Relaxed structures from a DFT study of SiH2I adsorbed on Si-terminated IrSi(011) (axes b < a < c) precovered with 7.6 Si per nm²

They can include metastable forms and reference structures, such as a clean host or a free molecule. Learned potentials proposed many of the starting structures, and made any amorphous part.

A slab (H2IIr48Si61), relaxed in rev-vdW-DF2 with the first 48 atoms held:
112
Lattice="13.176 0 0 -5.5698 11.9409 0 0 0 25" pbc="T T F"
Si 6.923 2.416 6
Si -0.296 2.818 6
Si 2.237 5.401 6
Si 8.194 5.803 6
Si -2.449 8.386 6
Si 3.507 8.788 6
Si 6.04 11.371 6
Si -1.179 11.774 6
Ir 0.398 0.6 6.788
Ir 4.62 2.107 6.788
Ir 8.888 3.585 6.788
Ir -0.066 5.092 6.788
Ir 4.201 6.571 6.788
Ir 8.423 8.078 6.788
Ir -0.485 9.556 6.788
Ir 3.737 11.063 6.788
Ir 6.696 0.194 7.05
Ir 10.963 1.672 7.05
Ir 2.009 3.179 7.05
Ir 6.277 4.657 7.05
Ir -2.677 6.164 7.05
Ir 1.59 7.643 7.05
Ir 5.812 9.15 7.05
Ir -3.096 10.628 7.05
Si 2.703 0.961 7.837
Si 8.66 1.364 7.837
Si 11.193 3.947 7.837
Si 3.973 4.349 7.837
Si 6.506 6.932 7.837
Si -0.713 7.334 7.837
Si 1.82 9.917 7.837
Si 7.777 10.319 7.837
Si 12.434 0.724 8.916
Si 5.215 1.126 8.916
Si 7.747 3.709 8.916
Si 0.528 4.111 8.916
Si 3.061 6.694 8.916
Si 9.018 7.096 8.916
Si -1.625 9.68 8.916
Si 4.331 10.082 8.916
Ir 10.131 0.415 9.704
Ir 1.222 1.894 9.704
Ir 5.444 3.401 9.704
Ir 9.712 4.879 9.704
Ir 0.758 6.386 9.704
Ir 5.025 7.864 9.704
Ir -3.929 9.371 9.704
Ir 0.339 10.849 9.704
Ir 2.839 4.493 9.94
Ir 3.311 0 10.026
Ir 7.537 1.523 9.968
Ir -1.378 2.986 10.03
Ir 7.101 5.969 10.033
Ir -1.836 7.489 9.959
Ir 2.429 8.966 10.037
Ir 6.651 10.471 9.97
Si 3.52 2.304 10.726
Si 9.521 2.647 10.734
Si -1.158 5.283 10.738
Si 7.326 8.262 10.741
Si 0.147 8.617 10.723
Si 2.633 11.266 10.725
Si -4.537 11.599 10.721
Si 4.806 5.625 10.761
Si 0.076 2.023 11.813
Si 6.037 2.506 11.835
Si 8.562 5.002 11.815
Si 1.38 5.491 11.837
Si 3.896 7.998 11.803
Si -3.33 8.475 11.834
Si -0.806 10.968 11.81
Si 5.154 11.469 11.833
Ir 6.752 0.249 12.59
Ir 2.082 3.245 12.58
Ir -2.612 6.215 12.561
Ir 5.875 9.203 12.599
Ir 8.322 2.748 12.832
Ir -1.049 8.711 12.825
Ir 7.433 11.691 12.81
Ir 4.098 1.227 12.857
Ir 10.988 1.73 12.897
Ir -0.573 4.229 12.895
Ir 6.297 4.701 12.914
Ir 3.657 5.744 12.926
Ir 7.926 7.214 12.904
Ir 1.625 7.714 12.859
Ir 3.224 10.215 12.856
Ir -3.074 10.677 12.88
Si 1.787 1.004 13.579
Si 10.281 4.01 13.6
Si 5.628 6.993 13.566
Si 0.898 9.972 13.591
Si 9.106 0.489 13.739
Si -0.236 6.459 13.744
Si 8.221 9.451 13.734
Si 4.436 3.425 13.761
Si 5.372 0.192 14.656
Si 0.72 3.142 14.656
Si 9.248 6.148 14.666
Si 3.022 7.219 14.712
Si 4.554 9.269 14.653
Si 12.268 1.016 14.799
Si 7.536 3.984 14.844
Si -1.82 9.986 14.815
Si 7.441 1.451 15.011
Si 2.776 4.4 15
Si -1.897 7.453 15.002
Si 6.629 10.463 15.089
Si 2.246 7.246 16.906
H 1.008 6.45 17.137
I 1.603 9.649 17.211
H 3.293 6.927 17.921

A slab (H2IIr48Si61), relaxed in rev-vdW-DF2 with the first 48 atoms held:
112
Lattice="13.176 0 0 -5.5698 11.9409 0 0 0 25" pbc="T T F"
Si 6.923 2.416 6
Si -0.296 2.818 6
Si 2.237 5.401 6
Si 8.194 5.803 6
Si -2.449 8.386 6
Si 3.507 8.788 6
Si 6.04 11.371 6
Si -1.179 11.774 6
Ir 0.398 0.6 6.788
Ir 4.62 2.107 6.788
Ir 8.888 3.585 6.788
Ir -0.066 5.092 6.788
Ir 4.201 6.571 6.788
Ir 8.423 8.078 6.788
Ir -0.485 9.556 6.788
Ir 3.737 11.063 6.788
Ir 6.696 0.194 7.05
Ir 10.963 1.672 7.05
Ir 2.009 3.179 7.05
Ir 6.277 4.657 7.05
Ir -2.677 6.164 7.05
Ir 1.59 7.643 7.05
Ir 5.812 9.15 7.05
Ir -3.096 10.628 7.05
Si 2.703 0.961 7.837
Si 8.66 1.364 7.837
Si 11.193 3.947 7.837
Si 3.973 4.349 7.837
Si 6.506 6.932 7.837
Si -0.713 7.334 7.837
Si 1.82 9.917 7.837
Si 7.777 10.319 7.837
Si 12.434 0.724 8.916
Si 5.215 1.126 8.916
Si 7.747 3.709 8.916
Si 0.528 4.111 8.916
Si 3.061 6.694 8.916
Si 9.018 7.096 8.916
Si -1.625 9.68 8.916
Si 4.331 10.082 8.916
Ir 10.131 0.415 9.704
Ir 1.222 1.894 9.704
Ir 5.444 3.401 9.704
Ir 9.712 4.879 9.704
Ir 0.758 6.386 9.704
Ir 5.025 7.864 9.704
Ir -3.929 9.371 9.704
Ir 0.339 10.849 9.704
Ir 7.535 1.521 9.947
Ir 6.652 10.47 9.949
Ir 3.306 0.003 10.041
Ir -1.372 2.989 10.023
Ir 2.846 4.504 9.961
Ir 7.11 5.967 10.027
Ir -1.836 7.486 9.971
Ir 2.42 8.952 10.032
Si 3.517 2.301 10.742
Si 9.527 2.644 10.697
Si -1.171 5.284 10.748
Si 4.827 5.627 10.727
Si 7.325 8.264 10.725
Si 0.144 8.613 10.74
Si 2.646 11.25 10.721
Si -4.551 11.605 10.723
Si 0.079 2.013 11.818
Si 6.02 2.491 11.825
Si 8.568 4.995 11.802
Si 1.34 5.5 11.847
Si 3.843 7.967 11.812
Si -3.336 8.44 11.817
Si -0.809 10.962 11.826
Si 5.153 11.438 11.828
Ir 6.761 0.245 12.498
Ir 5.85 9.18 12.524
Ir 2.057 3.233 12.58
Ir -2.627 6.236 12.621
Ir 8.325 2.727 12.772
Ir 3.622 5.721 12.828
Ir -3.106 10.647 12.82
Ir 7.438 11.678 12.835
Ir 4.094 1.223 12.882
Ir 10.989 1.704 12.852
Ir -0.594 4.233 12.901
Ir 6.283 4.684 12.869
Ir 7.88 7.182 12.878
Ir 1.588 7.688 12.94
Ir -1.034 8.739 12.854
Ir 3.202 10.177 12.88
Si 1.785 0.998 13.599
Si 10.263 3.963 13.564
Si 5.572 6.975 13.584
Si 9.103 0.471 13.706
Si 4.414 3.446 13.74
Si -0.318 6.469 13.735
Si 0.889 10.021 13.664
Si 8.203 9.394 13.755
Si 5.499 0.218 14.632
Si 4.524 9.109 14.631
Si 0.715 3.153 14.662
Si 9.112 6.036 14.651
Si 12.2 1.012 14.814
Si 7.561 3.976 14.77
Si 2.844 6.956 14.843
Si -2.262 9.617 14.756
Si 7.483 1.503 14.968
Si 2.766 4.426 15.015
Si 6.541 10.416 14.978
Si -2.061 7.242 15.099
H 3.39 0.32 16.682
Si -1.973 10.786 16.767
H -0.753 10.44 17.55
I -3.935 9.947 18.09

A slab (H2IIr48Si61), relaxed in rev-vdW-DF2 with the first 48 atoms held:
112
Lattice="13.176 0 0 -5.5698 11.9409 0 0 0 25" pbc="T T F"
Si 6.923 2.416 6
Si -0.296 2.818 6
Si 2.237 5.401 6
Si 8.194 5.803 6
Si -2.449 8.386 6
Si 3.507 8.788 6
Si 6.04 11.371 6
Si -1.179 11.774 6
Ir 0.398 0.6 6.788
Ir 4.62 2.107 6.788
Ir 8.888 3.585 6.788
Ir -0.066 5.092 6.788
Ir 4.201 6.571 6.788
Ir 8.423 8.078 6.788
Ir -0.485 9.556 6.788
Ir 3.737 11.063 6.788
Ir 6.696 0.194 7.05
Ir 10.963 1.672 7.05
Ir 2.009 3.179 7.05
Ir 6.277 4.657 7.05
Ir -2.677 6.164 7.05
Ir 1.59 7.643 7.05
Ir 5.812 9.15 7.05
Ir -3.096 10.628 7.05
Si 2.703 0.961 7.837
Si 8.66 1.364 7.837
Si 11.193 3.947 7.837
Si 3.973 4.349 7.837
Si 6.506 6.932 7.837
Si -0.713 7.334 7.837
Si 1.82 9.917 7.837
Si 7.777 10.319 7.837
Si 12.434 0.724 8.916
Si 5.215 1.126 8.916
Si 7.747 3.709 8.916
Si 0.528 4.111 8.916
Si 3.061 6.694 8.916
Si 9.018 7.096 8.916
Si -1.625 9.68 8.916
Si 4.331 10.082 8.916
Ir 10.131 0.415 9.704
Ir 1.222 1.894 9.704
Ir 5.444 3.401 9.704
Ir 9.712 4.879 9.704
Ir 0.758 6.386 9.704
Ir 5.025 7.864 9.704
Ir -3.929 9.371 9.704
Ir 0.339 10.849 9.704
Ir -1.847 7.478 9.94
Ir 3.312 0.011 10.037
Ir 7.534 1.516 9.97
Ir -1.375 2.985 10.026
Ir 2.85 4.508 9.969
Ir 7.112 5.971 10.03
Ir 2.415 8.954 10.032
Ir 6.654 10.474 9.96
Si 3.516 2.31 10.725
Si 9.523 2.644 10.719
Si -1.168 5.288 10.726
Si 4.835 5.632 10.732
Si 7.331 8.268 10.739
Si 2.639 11.247 10.74
Si -4.539 11.602 10.722
Si 0.119 8.61 10.76
Si 0.077 2.012 11.81
Si 6.036 2.512 11.832
Si 8.566 5.007 11.813
Si 1.349 5.489 11.836
Si 3.874 7.987 11.814
Si -3.307 8.475 11.837
Si -0.792 10.982 11.803
Si 5.158 11.458 11.834
Ir 6.756 0.246 12.598
Ir 2.063 3.233 12.594
Ir -2.606 6.23 12.585
Ir 5.875 9.199 12.564
Ir 8.314 2.732 12.805
Ir 3.634 5.73 12.828
Ir 7.439 11.693 12.823
Ir 4.106 1.258 12.856
Ir 10.984 1.72 12.879
Ir -0.59 4.212 12.858
Ir 6.301 4.714 12.895
Ir 7.915 7.213 12.894
Ir 1.61 7.685 12.912
Ir -1.031 8.728 12.925
Ir 3.238 10.199 12.904
Ir -3.062 10.698 12.861
Si 1.78 1.014 13.589
Si 10.274 3.986 13.576
Si 5.592 6.991 13.595
Si 0.939 9.977 13.565
Si 9.103 0.494 13.733
Si 4.418 3.474 13.738
Si 8.252 9.443 13.743
Si -0.253 6.411 13.761
Si 5.437 0.314 14.652
Si 0.684 3.18 14.66
Si 9.207 6.13 14.658
Si 4.557 9.137 14.667
Si -1.663 10.203 14.712
Si 12.243 1.028 14.811
Si 7.586 4 14.794
Si 2.855 6.967 14.839
Si 2.757 4.436 15.014
Si -1.909 7.387 15.006
Si 6.594 10.437 15.006
Si 7.513 1.508 15.09
Si -2.44 10.245 16.905
H -3.685 9.46 17.137
I 2.504 0.713 17.212
H -1.397 9.919 17.922

A slab (H2IIr48Si61), relaxed in rev-vdW-DF2 with the first 48 atoms held:
112
Lattice="13.176 0 0 -5.5698 11.9409 0 0 0 25" pbc="T T F"
Si 6.923 2.416 6
Si -0.296 2.818 6
Si 2.237 5.401 6
Si 8.194 5.803 6
Si -2.449 8.386 6
Si 3.507 8.788 6
Si 6.04 11.371 6
Si -1.179 11.774 6
Ir 0.398 0.6 6.788
Ir 4.62 2.107 6.788
Ir 8.888 3.585 6.788
Ir -0.066 5.092 6.788
Ir 4.201 6.571 6.788
Ir 8.423 8.078 6.788
Ir -0.485 9.556 6.788
Ir 3.737 11.063 6.788
Ir 6.696 0.194 7.05
Ir 10.963 1.672 7.05
Ir 2.009 3.179 7.05
Ir 6.277 4.657 7.05
Ir -2.677 6.164 7.05
Ir 1.59 7.643 7.05
Ir 5.812 9.15 7.05
Ir -3.096 10.628 7.05
Si 2.703 0.961 7.837
Si 8.66 1.364 7.837
Si 11.193 3.947 7.837
Si 3.973 4.349 7.837
Si 6.506 6.932 7.837
Si -0.713 7.334 7.837
Si 1.82 9.917 7.837
Si 7.777 10.319 7.837
Si 12.434 0.724 8.916
Si 5.215 1.126 8.916
Si 7.747 3.709 8.916
Si 0.528 4.111 8.916
Si 3.061 6.694 8.916
Si 9.018 7.096 8.916
Si -1.625 9.68 8.916
Si 4.331 10.082 8.916
Ir 10.131 0.415 9.704
Ir 1.222 1.894 9.704
Ir 5.444 3.401 9.704
Ir 9.712 4.879 9.704
Ir 0.758 6.386 9.704
Ir 5.025 7.864 9.704
Ir -3.929 9.371 9.704
Ir 0.339 10.849 9.704
Ir 6.64 10.461 9.938
Ir 3.316 0.005 10.029
Ir 7.542 1.521 9.967
Ir -1.38 2.993 10.035
Ir 2.846 4.503 9.97
Ir 7.123 5.976 10.027
Ir -1.843 7.482 9.992
Ir 2.429 8.961 10.029
Si 3.52 2.301 10.738
Si 4.837 5.638 10.713
Si 7.314 8.274 10.726
Si 0.155 8.614 10.723
Si 2.634 11.257 10.744
Si -4.538 11.596 10.669
Si 9.517 2.66 10.752
Si -1.192 5.288 10.761
Si 0.076 2.026 11.795
Si 6.054 2.493 11.827
Si 1.341 5.492 11.841
Si 3.876 7.998 11.819
Si -3.341 8.439 11.84
Si -0.798 10.968 11.812
Si 5.138 11.449 11.824
Si 8.611 5.008 11.857
Ir 6.758 0.262 12.584
Ir 2.056 3.222 12.605
Ir 5.854 9.226 12.592
Ir -2.64 6.204 12.738
Ir 7.449 11.662 12.722
Ir 6.282 4.712 12.79
Ir 3.621 5.714 12.803
Ir -1.053 8.706 12.803
Ir 4.112 1.235 12.884
Ir 11.011 1.714 12.862
Ir 8.351 2.762 12.874
Ir -0.58 4.236 12.884
Ir 7.873 7.233 12.871
Ir 1.613 7.698 12.885
Ir 3.213 10.212 12.902
Ir -3.069 10.668 12.871
Si 1.785 0.981 13.534
Si 5.566 6.984 13.59
Si 0.899 9.967 13.607
Si 4.42 3.473 13.711
Si 8.199 9.459 13.7
Si 9.117 0.499 13.752
Si 10.352 3.91 13.813
Si -0.271 6.465 13.754
Si 5.417 0.17 14.662
Si 12.361 0.968 14.693
Si 0.719 3.181 14.666
Si 9.103 6.341 14.725
Si 4.544 9.167 14.672
Si 7.402 4.02 14.764
Si 2.877 6.978 14.8
Si -1.794 9.991 14.782
Si 7.444 1.475 15.029
Si 2.802 4.448 15.046
Si -1.902 7.481 15.057
Si 6.616 10.425 15.09
Si 10.368 3.998 16.206
H -1.918 5.062 16.764
H 9.096 3.935 16.98
I 11.398 1.89 17.309

A slab (H2IIr48Si61), relaxed in rev-vdW-DF2 with the first 48 atoms held:
112
Lattice="13.176 0 0 -5.5698 11.9409 0 0 0 25" pbc="T T F"
Si 6.923 2.416 6
Si -0.296 2.818 6
Si 2.237 5.401 6
Si 8.194 5.803 6
Si -2.449 8.386 6
Si 3.507 8.788 6
Si 6.04 11.371 6
Si -1.179 11.774 6
Ir 0.398 0.6 6.788
Ir 4.62 2.107 6.788
Ir 8.888 3.585 6.788
Ir -0.066 5.092 6.788
Ir 4.201 6.571 6.788
Ir 8.423 8.078 6.788
Ir -0.485 9.556 6.788
Ir 3.737 11.063 6.788
Ir 6.696 0.194 7.05
Ir 10.963 1.672 7.05
Ir 2.009 3.179 7.05
Ir 6.277 4.657 7.05
Ir -2.677 6.164 7.05
Ir 1.59 7.643 7.05
Ir 5.812 9.15 7.05
Ir -3.096 10.628 7.05
Si 2.703 0.961 7.837
Si 8.66 1.364 7.837
Si 11.193 3.947 7.837
Si 3.973 4.349 7.837
Si 6.506 6.932 7.837
Si -0.713 7.334 7.837
Si 1.82 9.917 7.837
Si 7.777 10.319 7.837
Si 12.434 0.724 8.916
Si 5.215 1.126 8.916
Si 7.747 3.709 8.916
Si 0.528 4.111 8.916
Si 3.061 6.694 8.916
Si 9.018 7.096 8.916
Si -1.625 9.68 8.916
Si 4.331 10.082 8.916
Ir 10.131 0.415 9.704
Ir 1.222 1.894 9.704
Ir 5.444 3.401 9.704
Ir 9.712 4.879 9.704
Ir 0.758 6.386 9.704
Ir 5.025 7.864 9.704
Ir -3.929 9.371 9.704
Ir 0.339 10.849 9.704
Ir 6.652 10.476 9.94
Ir 3.314 0.003 10.025
Ir 7.532 1.518 9.959
Ir -1.38 2.983 10.027
Ir 2.852 4.506 9.971
Ir 7.107 5.965 10.029
Ir -1.838 7.483 9.954
Ir 2.422 8.957 10.047
Si 3.516 2.301 10.74
Si 9.511 2.645 10.726
Si -1.167 5.28 10.736
Si 4.833 5.628 10.742
Si 7.334 8.262 10.719
Si 0.137 8.617 10.726
Si 2.633 11.257 10.739
Si -4.535 11.599 10.694
Si 0.069 2.008 11.8
Si 6.028 2.509 11.842
Si 8.538 4.987 11.813
Si 1.349 5.467 11.824
Si 3.875 7.973 11.828
Si -3.34 8.446 11.828
Si -0.806 10.96 11.816
Si 5.134 11.445 11.822
Ir 5.875 9.201 12.48
Ir 6.742 0.246 12.574
Ir 2.052 3.242 12.599
Ir -2.638 6.201 12.553
Ir 8.311 2.736 12.828
Ir -1.052 8.689 12.836
Ir -3.076 10.653 12.848
Ir 7.437 11.679 12.767
Ir 4.087 1.235 12.883
Ir 10.968 1.698 12.864
Ir -0.606 4.205 12.89
Ir 6.274 4.697 12.921
Ir 3.651 5.745 12.858
Ir 7.878 7.189 12.883
Ir 1.589 7.67 12.854
Ir 3.206 10.179 12.879
Si 1.77 0.973 13.556
Si 10.258 3.989 13.589
Si 0.897 9.958 13.606
Si 9.095 0.462 13.737
Si 4.378 3.466 13.727
Si 5.568 7.032 13.68
Si 8.213 9.424 13.701
Si -0.28 6.414 13.776
Si 0.62 3.023 14.645
Si 9.187 6.127 14.643
Si 4.613 9.164 14.606
Si 5.401 0.171 14.656
Si 12.232 0.979 14.768
Si 7.514 3.978 14.836
Si 2.437 6.611 14.77
Si -1.865 9.964 14.807
Si 7.447 1.448 15.012
Si -1.962 7.432 14.99
Si 6.591 10.45 14.961
Si 2.626 4.229 15.052
Si 3.074 7.338 16.911
H 3.184 8.797 17.209
I 5.258 6.225 17.356
H 2.129 6.719 17.895
